DFT results

Formula, Space group, Case, Functional, Remark, Result
HfO2, Pca21, "Si on Hf's site next to Ti on Hf's site, charge -3, spin 3/2, about C1 symmetry, nucleus: O with 1 Si at 1.68 Å and 2 Hf at 2.17 to 2.22 Å, 3.65 Å from the atom with the most spin", DD-PBE0 on HSE06 geometries, "a state with opposed spins is lower; the ground state is unsure; the electron may be partly the host's own; the sign means little, as η is near 1", ¹⁷O nuclear quadrupole coupling e²Qq/h 3.11 MHz
ordered Hf0.5Zr0.5O2, No. 7, "Mn atom occupying a Hf lattice site, polar orthorhombic phase, Hf and Zr in alternate (001) planes, charge -2, spin 5/2, about C1 symmetry, nucleus: O with 2 Zr at 2.11 to 2.19 Å, 1 Mn at 2.17 Å and 1 Hf at 2.18 Å, 2.17 Å from the atom with the most spin", r2SCAN on HSE06 geometries, -, ¹⁷O nuclear quadrupole coupling e²Qq/h -1.04 MHz; site spin magnetisation (Voronoi-cell integration) 0.042 electrons
θ-Al2O3, No. 12, "complex formed by interstitial H and a vacant O site, charge 0, spin 1/2, on the O site with 3 Al at a mean 1.79 Å, about Cs symmetry, nucleus: O with 4 Al at 1.80 to 2.01 Å, 3.43 Å from the atom with the most spin, mean of 2 alike", r2SCAN on HSE06 geometries, this charge is never the stable one, ¹⁷O nuclear quadrupole coupling e²Qq/h -1.09 MHz; site spin magnetisation (Voronoi-cell integration) 0.013 electrons
monoclinic O2Zr, No. 14, "complex formed by a F atom occupying an O lattice site and a C atom occupying an O lattice site, charge 0, spin 1/2, on the O site with 4 Zr at a mean 2.21 Å and the O site with 3 Zr at a mean 2.09 Å, about C1 symmetry, nucleus: O with 4 Zr at 2.14 to 2.30 Å, 2.75 Å from the atom with the most spin", r2SCAN on HSE06 geometries, "this charge is never the stable one; the sign means little, as η is near 1", ¹⁷O nuclear quadrupole coupling e²Qq/h -0.63 MHz
β-Ga2O3, -, "Ir atom occupying a Ga lattice site, charge +2, spin 1, on the Ga site with 6 O at a mean 2.00 Å, about Cs symmetry, nucleus: O with 1 Ir at 1.91 Å and 2 Ga at 1.92 Å, 1.91 Å from the atom with the most spin", r2SCAN on HSE06 geometries, -, ¹⁷O nuclear quadrupole coupling e²Qq/h 5.04 MHz; site spin magnetisation (Voronoi-cell integration) 0.211 electrons